{"compound": "hexagonal AsGa₃InSb₃", "space_group": "P6₃mc", "method": "HSE06", "calculated lowest direct bandgap [eV]": 0.33, "calculated electronic band gap E_g with SOC included [eV]": 0.09}
{"compound": "orthorhombic AgK₃Se", "space_group": "Pnma", "method": "HSE06", "calculated lowest direct bandgap [eV]": 1.86, "calculated electronic band gap E_g with SOC included [eV]": 1.84}
{"compound": "monoclinic Sb₂Se₃ (antimony triselenide)", "space_group": "P2₁/c", "method": "HSE06+D3", "calculated lowest direct bandgap [eV]": 1.24, "calculated electronic band gap E_g with SOC included [eV]": 1.06, "density [g/cm3]": 6.16, "formation energy with respect to competing phases [meV per atom]": 31, "observed": "Sb2Se3 (orthorhombic, Pnma): smallest direct gap 1.17 eV (298 K), density 5.84 g/cm³; Sb2Se3 (phase not stated): band gap 1.2 eV (direct, approximate)"}
{"compound": "tetragonal Hf₃Ni₄Sb₄", "space_group": "I-42m", "method": "HSE06", "calculated lowest direct bandgap [eV]": 1.29}